Computed values

A neutral Li interstitial in YScAl4N6 [Cm] (36-atom cell, from the pure elements) was studied in GGA-PBEsol, where its formation energy E_f equals 1.99 eV.